Computed values

Compound; Space group; System; Functional; Remark; Result
zirconium trialuminide (ZrAl3); Pm-3m, #221; at 12 GPa; HSE; -; "D(E) averaged from about 0.2 eV below to about 0.2 eV above EF 0.388 states/eV per atom; average electron speed at the Fermi level 7.923 10⁵ m/s"
AgInAt4; I-4, #82; (001) biaxial strain, ε∥ = +1.6%, ε⊥ = 0; HSE; -; calculated lowest direct bandgap 2.229 eV
NaAlNH; P6_3mc, #186; -; GGA-PBEsol; -; bulk modulus K 83 GPa
indium bismuthide (InBi); P4/nmm, #129; under biaxial strain of +0.8% in the (001) plane; WC; doubtful; D(E) averaged from about 0.2 eV below to about 0.2 eV above EF 0.292 states/eV per atom